{"formula": "a 2-atom Al cluster on β-Si3N4(10-10) with 4.5 NH2 and 4.5 NH per nm²", "case": "lowest flat-lying form", "xc": "r²SCAN+rVV10", "d_min(Al-Al) in the cluster [Å]": 2.55, "shortest bond length to surface N [Å]": 2.05, "cluster net charge from Bader analysis [e]": 0.25, "Σm_Hirshfeld over the cluster atoms (spin only) [Bohr magnetons]": 1.6, "adhesion energy relative to the free cluster frozen in its supported geometry (positive = bound) [eV]": 1.99}